Calculated properties

reaction HI* → H* + I* on Ru(0001) precovered with 2.9 tmm per nm², 1.02 nm² cell, tmm: trimethylenemethane by optB88-vdW//rev-vdW-DF2 (remark: the same calculation in rev-vdW-DF2 missed its lab check on clean surfaces' barriers; the clean surface's value is doubtful; it binds differently on the clean surface) → energy of the transition state less that on the clean surface, both relative to the gas 0.84 eV
stibnite Sb₂S₃ (space group No. 62), Sb-site Au, 4c Wyckoff site, 6 S neighbors, mean distance 2.84 Å by G₀W₀@r2SCAN + r2SCAN+rVV10 relaxation energies (remark: spin-orbit coupling matters here, and is left out; less sure for a partly filled d or f shell; not converged with the cell's size; not checked against measurements) → transition level above valence band (0/-2) 0.79 eV
Zn+W co-substituted rocksalt GaN (cation-site fractions: 25% Zn, 8.33% W), stress-free, Ga₃₂Zn₁₂W₄N₄₈ SQS supercell, one configuration by HSE06 on r2SCAN+rVV10 geometries (remark: the same calculation in r2SCAN+rVV10 missed its lab check) → energy relative to the wurtzite phase 664.5 meV per formula unit
Ti₂AlN (space group No. 194), C bound to the Al vacancy, C coordination: 3 Ti + 2 Al, vacancy E_f included, C ref.: CH₄ with H₂ evolved, Al ref.: pure element by RPBE on rescaled r2SCAN geometries (remark: not checked against measurements; a site further from the vacancy may bind it more) → solution energy (without zero-point energy) 5.05 eV, solution energy (with zero-point energy from r2SCAN) 4.48 eV
thermal ALD cycle [CuCl]3/purge/HCHO/purge for Cu growth on Cu(111), doses: 10 Pa for 2 s then 100 Pa for 10 s, with 5 s purges by a mean-field microkinetic model on rev-vdW-DF2 (worse than guessing on published processes) (remark: this model missed its lab check; growth may be false or begin too cold, as the functionals may put it too far downhill; no growth of Cu) → net Cu growth per cycle (100 °C) 0.00 atoms/nm², net Cu growth per cycle (200 °C) 0.00 atoms/nm², net Cu growth per cycle (300 °C) 0.00 atoms/nm², net Cu growth per cycle (400 °C) 0.021 atoms/nm²
amorphous Ga-Zn oxide (Ga:Zn = 1:2), O atom (bonded to 1 Ga and 3 Zn; 3.71 Å from the defect) at interstitial H (charge -1; as a hydroxyl; nearest metals Ga at 2.4 Å, Zn at 2.4 Å, Zn at 2.5 Å, Zn at 2.6 Å and Zn at 2.7 Å) by r²SCAN (remark: not checked against measurements; a learned potential made the glass; metals trap two of the electrons, and in HSE06 such forms are almost never as stable as charge +1; without the cell's charged background, about 0.2 eV higher per unit of positive charge; with the core hole its sign may differ) → initial-state O 1s binding-energy shift (relative to its element's mean in the defect-free film) 0.24 eV, initial-state O 1s binding-energy shift (relative to the same atom without the defect) 0.24 eV
single Hf atom adsorbed on Ir(100) by transition-state theory on RPBE with r2SCAN+rVV10's prefactor (remark: the same calculation in r2SCAN+rVV10 missed its lab check on barriers) → rate per path of hopping in the easiest direction (25 °C) 1.8e-08 s⁻¹, rate per path of hopping in the easiest direction (100 °C) 0.00020 s⁻¹, rate per path of hopping in the easiest direction (250 °C) 7.7 s⁻¹, rate per path of hopping in the easiest direction (400 °C) 2700 s⁻¹
hydroxylated m-HfO₂(1̄11) with 2.3 terminal and 2.3 bridging OH groups per nm², band of the rock of CH3 bonded to C (mixed with the twist of CH2 bonded to Al and C; wag of CH2 bonded to Al and C; the lower in wavenumber of 2 such; 4 modes per cell) at the reacting site after the step O-H* + AlEt3 → O-AlEt2* + C2H6, 1.3 nm² per periodic cell by r2SCAN+rVV10 (remark: such values missed their lab check in r2SCAN+rVV10; the product may have lower forms) → harmonic wavenumber (intensity-weighted mean) 944 cm-1, harmonic wavenumber with D in place of H 697 cm-1